Computed values

monoclinic HfO2 (space group P21/c), Y on Hf's site | the study of a defect (r²SCAN, against HSE06's band edges, with one trapped carrier's self-interaction removed) | defect formation energy at mid-gap under the most favorable growth conditions: -0.02 eV
hafnium carbodiimide (space group #60), Ni at the Hf position | the study of a defect (r²SCAN, against HSE06's band edges) | defect formation energy at mid-gap under the most favorable growth conditions: 2.77 eV
Cd₂Hg₂MgSe₅ (space group #119), interstitial Cl atom | the study of a defect (r²SCAN+rVV10, against HSE06's band edges) | defect formation energy at mid-gap under the most favorable growth conditions: 1.82 eV | midgap interstitial formation energy E_form relative to the elemental phase: -0.09 eV
CdBe2Se3 (space group Fdd2), interstitial O | the study of a defect (r²SCAN, against HSE06's band edges, with one trapped carrier's self-interaction removed) | defect formation energy at mid-gap under the most favorable growth conditions: 2.26 eV | midgap interstitial formation energy E_form relative to the elemental phase: -1.82 eV
Ti₃Mg₂O₈ (space group #186), interstitial Ga atom | the study of a defect (r²SCAN, against HSE06's band edges, with one trapped carrier's self-interaction removed) | defect formation energy at mid-gap under the most favorable growth conditions: -3.21 eV | midgap interstitial formation energy E_form relative to the elemental phase: -3.21 eV
BiTaO4 (space group Pnna), Mo on Ta's site | the study of a defect (r²SCAN, against HSE06's band edges) | defect formation energy at mid-gap under the most favorable growth conditions: -0.34 eV
realgar (tetraarsenic tetrasulfide), P at the S position | the study of a defect (r²SCAN+rVV10, against HSE06's band edges) | defect formation energy at mid-gap under the most favorable growth conditions: 1.33 eV
HgAg₂GeSe₃S (space group #8), Ni at the Ag position | the study of a defect (r²SCAN+rVV10, against HSE06's band edges) | defect formation energy at mid-gap under the most favorable growth conditions: 0.52 eV